Computed values

lanthanum nickel silicide LaNiSi (I41md), -2% (001) biaxial strain by PBEsol => electronic density of states near the Fermi level (within about 0.2 eV) 0.733 states/eV per atom